K2Nd18Te21 (space group C2/m) by r2SCAN+rVV10 → E$_{form}$ -1.68 eV per atom
LaDyO$_{2}$Cl$_{2}$(001) (space group P2$_{1}$/m) by r2SCAN+rVV10 → E$_{surf}$ 0.35 J/m^2
Hf$_{2}$ZrAlN(130) (space group Cmcm) by r2SCAN → E$_{surf}$ 1.93 J/m^2
CoAlO$_{3}$ (space group R3c) by PBE0 → calculated min. direct gap 4.67 eV, D$_{calc}$ 5.28 g/cm³, energy relative to competing phases 44 meV per atom